Compound, Symmetry, Case, Functional, Remark, Result
TiSi2, Cmcm, "randomly placed Ti atoms on Si sites, 12.1 per 100 lattice sites, or 18% of the Si sites, atoms at rest, averaged over directions", r2SCAN + Kubo-Greenwood on PBEsol geometries, "not checked against measurements; a cell changed shape, which a film might not allow", ρ0 197 uOhm cm; concentration-normalised residual resistivity of the defects 16 μΩ cm per % of sites
hydroxylated wurtzite ZnO(0001) surface with a bridging OH density of 5.6 nm⁻², -, "reaction O-H* + O-Sn(NMe2)3* → (O)2Sn(NMe2)2* + HNMe2 (later ligand exchange; following O-H* + Sn(NMe2)4 → O-Sn(NMe2)3* + HNMe2; the grafted Sn is bonded to one O and one OH of the surface), 1.08 nm² cell", r2SCAN+rVV10, the polar slab has an unscreened field, net Bader charge of the reacting Zn atom at the saddle point 1.35 e; net Bader charge of the reacting O atom at the saddle point -1.27 e; net Bader charge of the reacting H atom at the saddle point 0.55 e; net Bader charge of the reacting Sn atom at the saddle point 2.28 e; net Bader charge of the reacting N atom at the saddle point -1.21 e